Crystal	Symmetry	System	Theory	Remark	Result
molybdenum (100) surface, bare before adsorption, with 10.1 × 10¹⁴ Br atoms/cm² adsorbed	-	reaction HBr(g) → Br(surface) + 1/2 H2(g), surface area of 0.79 nm² per cell	rev-vdW-DF2//r²SCAN+rVV10	r2SCAN+rVV10 missed its lab check; r2SCAN+rVV10's magnetism here may be an artefact	avg. reaction energy, zero to current coverage -1.98 eV
α-Al₂O₃	R3̄c	Ge–Hf complex (Ge_Al–Hf_Al), charge -1, spin 1/2, about C3 symmetry, nucleus: Ge with 3 O at 2.01 Å, part of the defect and with the most spin	DD-PBE0 on HSE06 geometries	the isotropic part lacks core polarization	isotropic ⁷³Ge hyperfine constant -172 MHz; b(⁷³Ge) (hyperfine tensor with A∥ = a + 2b) -31.1 MHz
polar Pca2₁ Hf₀.₅Zr₀.₅O₂ containing Lu on 6.25% of cation sites together with compensating O-site vacancies on 1.56% of O sites	-	(111) thin film, in-plane biaxial strain +2%, one Hf₁₅Zr₁₅Lu₂O₆₃ quasirandom supercell, homogeneous ferroelectric switching with the path passing through the tetragonal polymorph	HSE06 on r²SCAN+rVV10 geometries	not checked against measurements	ΔEsw (switching barrier) 33.4 meV per formula unit
H₃PO₄-mediated Si–O bond scission in the SiO₂ model cluster SiF₃-OSi(OH)₃ in water	-	explicit solvation by 4 further H2O, 1 mol dm⁻³ etchant, by an associative mechanism	ωB97M-V/C-PCM//B3LYP-D4	this method missed its lab check	ΔG(separated reactants → reactant complex) at 25 °C 19.6 kJ/mol; G(TS1) − G(separated reactants) for Si–O formation at 25 °C 24.0 kJ/mol; Gibbs free energy of the first intermediate (adduct) relative to the separated reactants at 25 °C 14.2 kJ/mol; ΔG of TS2 vs. separated reactants (Si–O formation, 25 °C) 38.4 kJ/mol; free energy of intermediate 2 (an adduct) with respect to the isolated reactants at 25 °C 26.9 kJ/mol; ΔG(TS3, H transfer) vs. separated reactants at 25 °C 36.8 kJ/mol
reactant complex of the gas-phase ligand exchange MoO2(acac)2 + Al(CH3)2Cl → MoO2(acac)Cl + Al(acac)(CH3)2	-	singlet; acac: acetylacetonate	ωB97X-V	-	d(Al–O) for the bond formed by the reaction 3.50 Å; bond order (Mayer) of the Al–O bond formed on going from reactants to products 0.00
amorphous Ga-Zn mixed oxide with a molar Ga-to-Zn ratio of 1:1	-	O atom (bonded to 1 Ga and 2 Zn; 2.62 Å from the defect) at an O vacancy holding one H (charge -1; as H on metal; the missing O was bonded to 2 Ga and 1 Zn; nearest metals Ga at 1.2 Å, Ga at 1.7 Å, Zn at 2.7 Å, Ga at 3.5 Å and Zn at 3.6 Å)	r²SCAN	not checked against measurements; a learned potential made the glass; metals trap two of the electrons; without the cell's charged background, about 0.2 eV higher per unit of positive charge; with the core hole its sign may differ	O 1s binding energy shift in the initial-state approximation, relative to the O mean in the pristine film -0.48 eV; O 1s binding energy shift in the initial-state approximation, relative to the same atom without the defect -0.13 eV
4H-SiC (0001) bearing a single OH on each uppermost Si atom	-	ordered monolayer of the silanetriol C11H24O3Si (O-H* + R-Si(OH)3 → O-Si(OH)2R* + H2O, R = undec-10-enyl), coverage 4.88 molecules nm⁻², 2 per surface cell	rev-vdW-DF2	this kind of calculation missed its lab check; on the hexagonally stacked one of this polytype's two terraces; such changes were mostly too negative; the silanes aren't cross-linked; the uncoated slab has two close forms, which differ in work function	ΔΦ (vacuum level shift, no band bending) 0.24 eV
nitrided SiO₂ on the (112̄0) face of 4H-SiC	-	C atom (bonded to 1 C at 1.65 Å and 3 Si at 1.91 to 1.95 Å; bonded to the added C; 5.5 Å into the 4H-SiC from the interface) at C on Si's site (charge 0; 6.8 Å into the 4H-SiC from the interface) in a stack	HSE06 ΔSCF	atoms' shifts narrowly missed their lab check; one small model of the interface	C 1s chemical shift relative to the same atom in the absence of the defect 0.69 eV
2H-AlN	-	Ga–vacancy complex (Ga_Al–V_N), charge 0, spin 1/2, about C1 symmetry, nucleus: Ga with 3 N at 1.97 to 2.00 Å, part of the defect and with the most spin	PBEsol on HSE06 geometries	the sign means little, as η is near 1	⁶⁹Ga quadrupolar coupling constant CQ 8.33 MHz
Ge	Fd-3m	ordered alloy with C on 1 of 16 Ge sites, neutral Ge15C cell of symmetry F-43m, in shear on (111) along [11-2], other stresses relaxed	HSE06 on r²SCAN geometries	not checked against measurements; a rough estimate, from a coarse k-mesh; earlier instabilities weren't tested	τ_ideal (est. at r2SCAN γ_peak) 6.33 GPa
AlHCl₂ on η2-CuAl(001) with mixed Al/Cu termination (cell axes ordered b < c < a)	-	-	r²SCAN+rVV10//rev-vdW-DF2	the same calculation in rev-vdW-DF2 missed its lab check	E_ads (negative if bound) -2.23 eV; formation energy with Al(s), HCl(g) and H₂(g) as reference states -3.91 eV
Al(C₂H₅)₃Cl on the (101) face of Al/Cu-terminated θ-CuAl₂	-	-	r²SCAN+rVV10//rev-vdW-DF2	the same calculation in rev-vdW-DF2 missed its lab check	formation energy referenced to solid Al and gas-phase CH₄, HCl and H₂ 2.32 eV
amorphous HfO2 on amorphous InGaZn4O7	-	Hf atom (bonded to 5 O at 2.02 to 2.31 Å and 1 Ga at 3.13 Å; 2.0 Å from the defect's centre; 0.3 Å into the amorphous HfO2 from the interface) at an O vacancy (charge 0; 0.6 Å into the amorphous InGaZn4O7 from the interface) in a stack	r²SCAN ΔSCF on HSE06 geometries	atoms' shifts narrowly missed their lab check; one small model of the interface; the frozen core made Hf's shifts 21% too large in test molecules	Hf 4f chemical shift from the average binding energy in the bulk-like region of the amorphous HfO₂ in the absence of the defect -0.04 eV
a bilayer of PtSSe (S-Pt-Se from the bottom) on PtSe2 with its upper layer shifted 5/6 of the cell's long diagonal from AbC CaB stacking	-	sites lettered from the bottom, anions in capitals, strained to a common lattice, AbC AbC is at 1/3	r²SCAN+rVV10	not checked against measurements	relative stacking energy (AbC AbC taken as zero) 84.93 meV per unit cell; spacing of the atomic planes bounding the van der Waals gap 3.423 Å; potential step (top vacuum minus bottom vacuum) 595.7 mV
thermal ALD of Ni on Ni(111) using Ni(CO)₄ and NH₃	-	doses: 10 Pa for 2 s then 100 Pa for 10 s, with 5 s purges	a mean-field microkinetic model on rev-vdW-DF2 (worse than guessing on published processes)	this model missed its lab check; may miss an oxide, with no Hubbard U; the model has no sink for the precursor's carbon, so any that stays limits growth; saturation is unsure, as dense layers rebuild the surface; unlimited, CVD-like growth from an endless supply of gas, with solid Ni3N (which is unstable to its elements at 300 °C, and so stands for an impure film) favoured	net Ni deposition per ALD cycle at 200 °C 2200 atoms/nm²
interstitial oxygen in amorphous indium gallium zinc oxide (In:Ga:Zn = 3:2:1)	-	at a site where it sits at charge 0 as a peroxide ion, one O bonded to In at 2.28, 2.43 and 2.49 Å, the other O to In at 2.14, 2.20 and 2.43 Å	HISS	a learned potential made the glass; not checked against measurements, and a related check on crystals missed; a single hole may be bound too weakly; one site in one model; a lower form of another sort isn't counted	(0/-) CTL below the CBM 1.78 eV; (-/2-) CTL below the CBM 2.00 eV; (0/-) CTL above the VBM 1.57 eV; (-/2-) CTL above the VBM 1.35 eV